Relaxed structures from a DFT study of Zr on Al's site next to Zr on Al's site in Al2O3 (R-3c)

They can include metastable forms and reference structures, such as a clean host or a free molecule. Learned potentials proposed many of the starting structures, and made any amorphous part.

A periodic cell (Al74O114Zr2, charge -1, net moment 1 μB), relaxed in r2SCAN:
190
Lattice="4.7594 10.9914 -4.332 7.1392 -9.6175 -4.332 -11.8986 -1.3739 -4.332" pbc="T T T"
O -0.732 -1.479 -11.909
O 1.651 0.112 -11.913
O -0.933 1.381 -11.893
Al -0.001 -0.001 -11.074
Al 0.005 -2.746 -10.589
Al -2.374 1.376 -10.581
Al 2.382 1.368 -10.6
O 3.092 -2.861 -9.762
O -4.007 -1.267 -9.759
O 0.725 -1.264 -9.757
O 5.505 -1.265 -9.768
O 3.307 -0.02 -9.789
O 0.729 1.261 -9.755
O 5.51 1.253 -9.798
O -1.656 2.862 -9.753
O 3.108 2.858 -9.766
O -1.663 -5.362 -9.693
O -3.849 -4.081 -9.686
O 0.916 -4.126 -9.744
O -1.642 -2.852 -9.74
O -1.457 -0.004 -9.75
O -4.013 1.262 -9.744
O -3.83 4.124 -9.747
O 0.924 4.123 -9.739
O -1.66 5.395 -9.735
Al 4.767 2.726 -8.962
Al -4.787 -5.456 -8.859
Al 0.002 -5.495 -8.895
Al -2.373 -1.374 -8.903
Al 2.382 -1.376 -8.93
Al 7.153 -1.382 -8.907
Al -4.747 2.745 -8.901
Al -0.005 2.752 -8.917
Al -2.382 6.878 -8.905
Al 4.786 -0.04 -8.468
Al -4.768 -8.222 -8.366
Al -2.383 -4.12 -8.397
Al 2.372 -4.122 -8.424
Al -4.754 -0.003 -8.425
Al -0.003 -0.001 -8.432
Al 9.526 -0.001 -8.426
Al -2.386 4.128 -8.426
Al 2.397 4.113 -8.415
Al -4.769 8.246 -8.426
O 4.088 1.447 -7.727
O -0.925 -9.619 -7.588
O -3.109 -8.354 -7.561
O -0.73 -6.757 -7.572
O 1.456 -5.492 -7.577
O -5.506 -4.231 -7.56
O -0.726 -4.232 -7.57
O 4.006 -4.229 -7.568
O -3.093 -2.635 -7.565
O 1.641 -2.645 -7.587
O 6.395 -2.62 -7.574
O -5.621 -1.414 -7.6
O -0.917 -1.37 -7.583
O 3.848 -1.415 -7.641
O 8.601 -1.36 -7.575
O -3.108 -0.117 -7.585
O 1.662 -0.134 -7.635
O 6.425 -0.121 -7.597
O -5.452 1.499 -7.573
O -0.765 1.483 -7.62
O 8.8 1.483 -7.584
O 1.453 2.733 -7.604
O 6.264 2.73 -7.611
O -3.294 2.755 -7.58
O -5.463 4.022 -7.58
O -0.749 4.007 -7.613
O 4.088 4.025 -7.649
O 8.783 4.011 -7.576
O -7.865 5.626 -7.574
O -3.116 5.615 -7.586
O 1.656 5.583 -7.552
O -5.676 6.875 -7.566
O -0.927 6.868 -7.58
O -3.109 8.138 -7.596
O -5.511 -6.749 -7.529
O -3.308 -5.476 -7.538
O -7.956 2.846 -7.45
Al 2.463 1.326 -6.858
Al 4.783 5.518 -6.767
Al -2.372 9.622 -6.765
Al -7.152 -6.87 -6.727
Al -2.383 -6.864 -6.728
Al 2.373 -6.873 -6.746
Al -4.743 -2.758 -6.735
Al -0.005 -2.75 -6.738
Al 4.752 -2.744 -6.742
Al 9.52 -2.715 -6.711
Al 7.171 1.348 -6.745
Al -7.093 1.422 -6.702
Al -2.397 1.364 -6.743
Al -4.757 5.501 -6.739
Al -0.035 5.484 -6.732
Al 4.876 2.75 -6.353
Al 2.391 -9.617 -6.268
Al 0 -5.495 -6.253
Al -7.105 -1.363 -6.263
Al -2.383 -1.38 -6.257
Al 2.378 -1.408 -6.284
Al 7.145 -1.378 -6.253
Al -0.047 2.699 -6.293
Al -4.743 2.757 -6.252
Al -2.397 6.879 -6.26
Al 2.393 6.873 -6.257
Al 7.159 6.882 -6.254
Al -4.768 -5.501 -6.231
Al 4.727 -5.47 -6.25
Al -9.603 2.795 -6.137
O 3.269 2.522 -5.73
O 3.208 0.008 -5.558
O 0.816 1.276 -5.546
O 3.457 5.625 -5.49
O 3.115 -8.133 -5.419
O 0.933 -6.877 -5.434
O 5.633 -6.852 -5.384
O -1.652 -5.608 -5.414
O 3.097 -5.605 -5.411
O -8.78 -3.992 -5.422
O -4.031 -4.016 -5.399
O 0.731 -4.017 -5.418
O 5.473 -4.002 -5.398
O -1.464 -2.754 -5.43
O 3.297 -2.763 -5.42
O -6.213 -2.746 -5.415
O -8.796 -1.462 -5.443
O -4.025 -1.494 -5.409
O 0.725 -1.504 -5.422
O 5.502 -1.502 -5.421
O -6.392 0.114 -5.382
O -1.677 0.1 -5.415
O -8.593 1.388 -5.391
O -3.846 1.367 -5.415
O 5.734 1.358 -5.448
O -6.375 2.639 -5.375
O -1.688 2.622 -5.422
O -4.032 4.239 -5.41
O 0.49 4.223 -5.446
O 5.523 4.227 -5.428
O -1.519 5.536 -5.395
O 0.734 6.741 -5.402
O 5.558 6.791 -5.399
O 3.107 8.364 -5.412
O 0.922 9.612 -5.421
O 7.81 -5.569 -5.269
Al 4.749 -8.247 -4.56
Al -2.371 -4.125 -4.57
Al 2.371 -4.121 -4.57
Al -9.537 0.008 -4.58
Al -4.755 -0.007 -4.57
Al -0.038 -0.034 -4.567
Al 4.799 -0.018 -4.61
Zr 2.357 4.008 -4.57
Al -2.387 4.124 -4.571
Al 4.761 8.238 -4.567
Al 2.389 -6.867 -4.104
Al -4.758 -2.757 -4.09
Al -0.002 -2.743 -4.096
Al 4.745 -2.741 -4.088
Al -7.135 1.37 -4.078
Al -2.394 1.376 -4.095
Zr 2.402 1.487 -4.093
Al -0.041 5.513 -4.053
Al 4.796 5.53 -4.096
O 1.667 -5.385 -3.256
O -0.914 -4.108 -3.289
O 1.651 -2.869 -3.252
O -5.48 -1.274 -3.26
O -0.799 -1.296 -3.264
O 4.024 -1.246 -3.262
O -3.127 2.86 -3.251
O 3.837 -4.116 -3.242
O -3.12 -2.878 -3.241
O 1.301 -0.13 -3.173
O -3.31 -0.003 -3.248
O -5.484 1.26 -3.242
O -0.765 1.268 -3.235
O 4.269 1.272 -3.217
O -0.975 4.137 -3.215
O 1.55 5.487 -3.105
O 1.489 2.973 -2.933
Al -2.4 -1.387 -2.409
Al 2.366 -1.378 -2.406
Al -0.118 2.745 -2.31
Al -0.024 -0.022 -1.896
O -1.668 -0.111 -1.075
O 0.913 -1.388 -1.042
O 0.67 1.47 -1.015
